{"compound": "α-cristobalite SiO2(101) with OSiMe3 and OH coverages of 2.4 and 2.4 nm⁻²", "system": "surface Si atom (bonded to O and 2 C, and to S of the adsorbate; 1.4 Å below the adsorbate-free surface's top heavy atom) beside reacted atomic S (turned into CH3S (with CH3 from the slab, on Si)), coverage 0.61 per nm²", "method": "r2SCAN+rVV10", "remark": "one of several forms of this termination; other products may be lower", "bonded Si–O distance [Å]": 1.66, "shortest Si–C bond length [Å]": 1.85, "d_max(Si–C) [Å]": 1.86, "length of the Si-S bond to the adsorbed species [Å]": 2.15}